First-principles data

[LAK on r2SCAN geometries] a-InGaZnO4 (cooling rate 3 K/ps), Ga atom (bonded to 5 O; 3.26 Å from the defect) at interstitial H (charge -1; as a hydroxyl; nearest metals Zn at 2.4 Å, Ga at 2.5 Å, In at 2.6 Å, In at 2.7 Å and Zn at 3.0 Å) (remark: such values missed their lab check; a learned potential made the glass; it may ionize in a larger cell; metals trap two of the electrons, and in HSE06 such forms are almost never as stable as charge +1; includes a lasting rearrangement of the glass): quadrupole coupling C_Q of ⁷¹Ga = -19.7 MHz